Task: estimate the HSE result for the cubic Cl₆HgMnRb₂ (100) surface [Fm-3m] (14.4 Å thick film) (remark: not the ground state).
Answer: magnetization M 0.50 μB per atom

Task: estimate the HSE12s result for an antimony dopant on a tungsten site (Sb_W) in hexagonal Al₅W [P6₃22] (1 out of 8).
Answer: N(E) within ~0.4 eV of E_F 0.267 states/eV per atom